amorphous InGaZnO4 generated with a cooling rate of 270 K/ps, In atom (bonded to 5 O at 2.08 to 2.24 Å), defect-free, quenched sample 8
functional: LAK on r²SCAN geometries
remark: such values missed their lab check, which had only other elements; a learned potential made the glass
¹¹⁵In nuclear quadrupole coupling constant (C_Q): 232 MHz

amorphous InGaZnO_x (In/Ga/Zn molar ratio 2/3/1), In atom (bonded to 6 O; 3.54 Å from the defect) at an O vacancy (charge +2; the missing O was bonded to 2 In, 1 Ga and 1 Zn; nearest metals Ga at 1.7 Å, Zn at 2.1 Å, In at 2.4 Å, In at 2.5 Å and In at 3.5 Å)
functional: LAK on r²SCAN geometries
remark: such values missed their lab check, which had only other elements; a learned potential made the glass; includes a lasting rearrangement of the glass
¹¹⁵In nuclear quadrupole coupling constant (C_Q): -117 MHz